Computed values

At the PBE level, Al2GaP2As in No. 156 (+3% biaxial strain parallel to (10-10), zero out-of-plane strain) shows a mean distance to the nearest neighbour of 2.440 Å, a shortest distance from Ga to its first shell of neighbours of 2.450 Å and a longest distance from Ga to its first shell of neighbours of 2.498 Å.

At the rev-vdW-DF2 level, ZrPtS2Se2 in No. 164 (using the TiPtS2Se2 cell parameters) shows a mean distance to the nearest neighbour of 2.523 Å and a mean distance from the Zr site to its 6 nearest neighbours of 2.553 Å.

At the PBEsol level, RhAg4 in No. 2 (using the CoAg4 cell parameters) shows a mean distance to the nearest neighbour of 2.783 Å and a mean distance from the Rh site to its 12 nearest neighbours of 2.795 Å.

According to PBE+D3(BJ), TaMoS2Se2 in No. 187 (+2.4% biaxial strain parallel to (0001), zero out-of-plane strain) has a mean distance to the nearest neighbour of 2.514 Å, a shortest distance from Mo to its first shell of neighbours of 2.545 Å and a longest distance from Mo to its first shell of neighbours of 2.545 Å.